Computed values

PBEsol gives CdKI3 (Pm-3m) a formation energy of -1.03 eV atom⁻¹.

PBE predicts that PbGa2O4 (Cc) has a formation energy of -1.60 eV atom⁻¹.

PBEsol gives TiTaSi (Ima2) a formation energy of -0.69 eV atom⁻¹.

SevenNet-l3i5 (machine-learned potential) predicts that ordered In0.5Ga0.5Se (Cm) (remark: doubtful: it includes the strain energy of another functional's geometry) has a formation energy of -0.52 eV atom⁻¹.

PBE+U gives CoLi5F8 (R-3m) a formation energy of -2.93 eV atom⁻¹.

PBE gives ZnMg2O3 (P3m1) (P3m1 order with 17% unlike pairs) (remark: doubtful: it includes the strain energy of another functional's geometry) a formation energy of -2.09 eV atom⁻¹.

PBE gives germanium carbide (R-3m) (remark: doubtful: it includes the strain energy of another functional's geometry) a formation energy of 0.50 eV atom⁻¹.

PBE+U gives HfNiLiO4 (Cmcm) a formation energy of -2.34 eV atom⁻¹.

optB88-vdW predicts that cubic indium(III) nitride has a formation energy of -0.18 eV atom⁻¹. Measurements on InN (P63mc) find a formation enthalpy of -4.8 kcal/mol (298 K).

PBE predicts that lutetium niobate (P21) (remark: doubtful: it includes the strain energy of another functional's geometry) has a formation energy of -3.06 eV atom⁻¹.

PBE predicts that W3O5S4 (Amm2) (remark: doubtful: it includes the strain energy of another functional's geometry) has a formation energy of -1.22 eV atom⁻¹.

r2SCAN+SOC gives BiAuLi2 (F-43m) a formation energy of -0.45 eV atom⁻¹.

PBEsol gives AgPO3 (R3m) a formation energy of -1.16 eV atom⁻¹.

PBE predicts that ordered Ba0.5Sr0.5ZrO3 (P4/mmm) (remark: doubtful) has a formation energy of -3.27 eV atom⁻¹.

PBEsol predicts that ordered NaTa0.5Nb0.5O3 (R3) (remark: doubtful: it includes the strain energy of another functional's geometry) has a formation energy of -2.62 eV atom⁻¹.

SCAN gives Ge3Se2O4 (C2) (remark: doubtful: it includes the strain energy of another functional's geometry) a formation energy of -1.12 eV atom⁻¹.

LDA predicts that TiMoC2 (P-3m1) has a formation energy of -0.23 eV atom⁻¹.

PET-MAD-S 1.6 (machine-learned potential) predicts that HgCd2S2Se (Imm2) has a formation energy of -0.62 eV atom⁻¹.

PBE gives NiFe2 (Fm-3m) a formation energy of 0.48 eV atom⁻¹.

PBE gives VNb2TaO10 (Pm) (remark: doubtful: it includes the strain energy of another functional's geometry) a formation energy of -2.53 eV atom⁻¹.

LDA predicts that ordered PdNiGe0.5Si1.5 (Pm) (remark: doubtful: it includes the strain energy of another functional's geometry) has a formation energy of -0.53 eV atom⁻¹.

PBE gives TaVCN (P3m1) (remark: doubtful: it includes the strain energy of another functional's geometry) a formation energy of -0.59 eV atom⁻¹.

SevenNet-0+D3(BJ) (machine-learned potential) gives ordered Mg0.25Cd0.5Hg0.25Te (Pm) a formation energy of -0.41 eV atom⁻¹.

PBE+D3(BJ) predicts that ordered Sn0.5Ge0.5Se2 (C2) has a formation energy of -0.24 eV atom⁻¹.

PBE+D3(BJ) gives PVSe4 (P-6m2) a formation energy of -0.22 eV atom⁻¹.

PBEsol gives Ni3O4 (Fd-3m) a formation energy of -0.86 eV atom⁻¹.

revPBE gives Ni2GaBi (Pmn21) (remark: doubtful: it includes the strain energy of another functional's geometry) a formation energy of -0.03 eV atom⁻¹.

r2SCAN predicts that Ti2ZrPb3O9 (Cmm2) (remark: doubtful: it includes the strain energy of another functional's geometry) has a formation energy of -2.64 eV atom⁻¹.

r2SCAN gives TaNb3As2P2 (Pmm2) a formation energy of -0.90 eV atom⁻¹.

PBEsol predicts that PdAuSn8 (C222) (remark: doubtful: it includes the strain energy of another functional's geometry) has a formation energy of -0.21 eV atom⁻¹.

r2SCAN predicts that niobium phosphide (I41md) has a formation energy of -1.10 eV atom⁻¹.

LDA gives Ge2SbGaTe5 (P3m1) (remark: doubtful: it includes the strain energy of another functional's geometry) a formation energy of -0.10 eV atom⁻¹.